CdGdCsTe3 in Cmcm, #63 was studied in r²SCAN+rVV10, where its number of electrons in occupied 5p states per Cs atom equals 6.0, its DOS-weighted average of E − E_VBM over occupied Cs 5p states equals -8.44 eV, its number of electrons in occupied 5d states per Gd atom equals 1.9, its number of electrons in occupied 4f states per Gd atom equals 7.1, its DOS-weighted average of E − E_VBM over occupied Gd 4f states equals -5.18 eV and its number of electrons in occupied 4d states per Cd atom equals 10.